First-principles data

r2SCAN+D3(BJ) run on TaW3Se7Te [P3m1], molybdenum-on-tungsten substitution (Mo_W) (site 1 of 3), 8.33% Mo finished: electron spin polarization in an energy window around E_F = -3.50 %
r2SCAN0 run on Zn6S5Se [Pm], neutral vacant sulfur site (Va_S) (site 5 of 5), 24-atom cell finished: theoretical largest E_g near the Fermi energy = 3.125 eV, theoretical E_gap (HOMO-LUMO) = 3.125 eV
GGA-PBEsol run on Mg2Cd2S3Te(11-20) surface [P3m1], 8.4 Å film finished: EA = 3.8 eV
GGA-PBEsol run on IrIn2(101) surface [I4/mcm], 4.3 Å film finished: work function φ = 4.2 eV